Simulation summary

When a C atom (in C5H7O2; bonded to H and 2 C) of reacted acetylacetone (enol) (split into C5H7O2 (on Hf) and H (on O)) on hydroxyl-covered m-HfO2(-111) with terminal OH at 2.3/nm², bridging OH at 2.3/nm² and H2O at 2.3/nm² (coverage = 0.76/nm2) is calculated with r2SCAN ΔSCF on r2SCAN+rVV10 geometries (remark: not checked against measurements; other products may be lower), the C 1s core-electron binding energy shift (ΔCEBE) from the C whose bonded neighbours are H and 2 C in gas-phase H(acac) is -1.13 eV, the initial-state part of the C 1s shift (relative to C bonded to H and 2 C in gaseous Hacac) is 0.05 eV and the final-state (screening) part of the C 1s shift (relative to C bonded to H and 2 C in gaseous Hacac) is -1.18 eV.
We ran optB88-vdW//rev-vdW-DF2 on AlH(CH3)2Cl adsorbed on the Al/Ru-terminated RuAl(110) surface (remark: the same calculation in rev-vdW-DF2 missed its lab check; some starts fell apart, so it may be short-lived) and found that its formation energy ΔE_f with respect to solid aluminum and gaseous CH4, HCl and H2 is -2.01 eV.